DFT results

formula, space group, case, functional, result, measured
PdAl2, No. 225, under biaxial strain of +2.4% in the (001) plane, HSE06, lowest Γ-point phonon frequency excluding acoustic modes (imaginary reported as negative) 224.2 1/cm, -
InAl3AsBi3, No. 160, -, r²SCAN, lowest Γ-point phonon frequency excluding acoustic modes (imaginary reported as negative) 24.30 1/cm, -
CdSe (cadmium selenide), No. 59, -, r²SCAN, lowest Γ-point phonon frequency excluding acoustic modes (imaginary reported as negative) 25.13 1/cm; Tr(κL)/3 at 300 K 1.559 W/m·K; directionally averaged lattice thermal conductivity at 300 K without isotope scattering 1.570 W/m·K, "CdSe (hexagonal, P63mc): thermal conductivity 0.09 W/(cm K)"
Ag2In, No. 227, -, HISS, lowest Γ-point phonon frequency excluding acoustic modes (imaginary reported as negative) -47.10 1/cm, -
Ga2Al2As3Sb, No. 35, under uniaxial strain of +2% in the [010] direction, MACE-MPA-0 (machine-learned potential), lowest Γ-point phonon frequency excluding acoustic modes (imaginary reported as negative) 70.42 1/cm, -
Nb2Mo3, I4/mmm, -, HSE06, lowest Γ-point phonon frequency excluding acoustic modes (imaginary reported as negative) 107.8 1/cm, -
LiKMoO4, No. 82, in the LiAgMoO4 lattice, r²SCAN, "lowest Γ-point phonon frequency excluding acoustic modes (imaginary reported as negative) -53.13 1/cm; orientationally averaged electronic relative permittivity εr,∞ 2.622; static refractive index n(0) averaged over directions 1.619; birefringence (ne − no) 0.013", -
alpha-iron disilicide, -, "+2% [001] uniaxial strain, lateral dimensions fixed", rVV10, lowest Γ-point phonon frequency excluding acoustic modes (imaginary reported as negative) 219.5 1/cm, -
RuPt, No. 129, -, HSE06, lowest Γ-point phonon frequency excluding acoustic modes (imaginary reported as negative) 95.25 1/cm, -
Sr2AsCl, No. 166, -, PET-OMat-S (machine-learned potential), lowest Γ-point phonon frequency excluding acoustic modes (imaginary reported as negative) 68.24 1/cm, -
Mg6S2Te3Se, P1, -, SevenNet-l3i5+D3(BJ) (machine-learned potential), lowest Γ-point phonon frequency excluding acoustic modes (imaginary reported as negative) 40.00 1/cm, -
V3W5, No. 229, under biaxial strain of -1.5% in the (110) plane, r²SCAN, lowest Γ-point phonon frequency excluding acoustic modes (imaginary reported as negative) 150.6 1/cm, -
BaLa2TiO6, No. 146, -, MACE-MPA-0+D3(BJ) (machine-learned potential), lowest Γ-point phonon frequency excluding acoustic modes (imaginary reported as negative) 82.91 1/cm, -
Ru2CoAl4, R-3m, -, r²SCAN, lowest Γ-point phonon frequency excluding acoustic modes (imaginary reported as negative) 109.6 1/cm, -
Ge2SSeTe2, No. 6, -, rVV10, lowest Γ-point phonon frequency excluding acoustic modes (imaginary reported as negative) 39.24 1/cm, -
TaNbW2, No. 225, -, PBEsol, lowest Γ-point phonon frequency excluding acoustic modes (imaginary reported as negative) 164.2 1/cm; electron-phonon interaction constant lambda 0.292; 300 K electron mean free path 15.79 nm, -
VNb2, No. 139, -, BEEF-vdW, lowest Γ-point phonon frequency excluding acoustic modes (imaginary reported as negative) 168.9 1/cm, -
NaLiCuPS4, I-4, -, r2SCAN+D3(BJ), "lowest Γ-point phonon frequency excluding acoustic modes (imaginary reported as negative) 73.05 1/cm; orientationally averaged electronic relative permittivity εr,∞ 5.151; static refractive index n(0) averaged over directions 2.270; birefringence (ne − no) -0.007", -
Cs2Rb2NaLi3S4, Fmm2, -, PBEsol, "lowest Γ-point phonon frequency excluding acoustic modes (imaginary reported as negative) 59.15 1/cm; orientationally averaged electronic relative permittivity εr,∞ 4.027; static refractive index n(0) averaged over directions 2.007", -
TaNbRu4Ir2, No. 139, -, PBEsol, lowest Γ-point phonon frequency excluding acoustic modes (imaginary reported as negative) 95.22 1/cm, -
Ba2Tl2O5, No. 46, under biaxial strain of -1.2% in the (001) plane, PBEsol, lowest Γ-point phonon frequency excluding acoustic modes (imaginary reported as negative) -149.5 1/cm, -
HfZrTi2Ni4Ge4, No. 6, sheared by +1.12% between the [010] and [001] axes, HSE06, lowest Γ-point phonon frequency excluding acoustic modes (imaginary reported as negative) 114.0 1/cm, -
MgCdZnO3, No. 186, -, r²SCAN, "lowest Γ-point phonon frequency excluding acoustic modes (imaginary reported as negative) 35.15 1/cm; Tr(κL)/3 at 300 K 15.17 W/m·K; κL (⊥ c, 300 K) 18.72 W/m·K; c-axis phonon thermal conductivity κph at T = 300 K 8.086 W/m·K; directionally averaged lattice thermal conductivity at 300 K without isotope scattering 16.05 W/m·K", -
Ni2CuIn, No. 123, -, r²SCAN, lowest Γ-point phonon frequency excluding acoustic modes (imaginary reported as negative) 125.1 1/cm; ab-plane electron-phonon resistivity at 300 K 10.47 micro-ohm cm; c-axis electron-phonon resistivity at 300 K 5.086 micro-ohm cm; electron-phonon interaction constant lambda 0.124; 300 K electron mean free path 20.97 nm, -